compound	space group	case	method	remark	result
ordered Hf₀.₅Zr₀.₅O₂	P2₁	-	DFT-r2SCAN	-	powder SHG coefficient 4.51 pm/V; max. d_SHG (all polarizations parallel) 8.30 pm/V; Miller δ 0.078 pm/V
Ca₃Al₂Ge₂	Immm	electrons	HSE06 + SOC	-	Seebeck coefficient (1e+18 cm⁻³ doping, 900 K) -3 μV/K; Seebeck coefficient (1e+19 cm⁻³ doping, 900 K) -3 μV/K; Seebeck coefficient (1e+20 cm⁻³ doping, 900 K) -3 μV/K; Seebeck coefficient (1e+21 cm⁻³ doping, 900 K) 0 μV/K
Ca₃Fe₂TiO₈	P2₁	-	r2SCAN+U and HSE06	signs depend on the cell's orientation	piezoelectric constant d34 2.2 pC/N; piezoelectric constant d36 0.1 pC/N
barium hexathiodiphosphate(IV)	P2₁/c	-	DFT-HSE06	-	optical dielectric constant 4.48; refractive index (RI) 2.12; birefringence magnitude 0.086; reflectance R (hν < Eg) 0.129; electronic dipole polarizability 32.7 Å³ per formula unit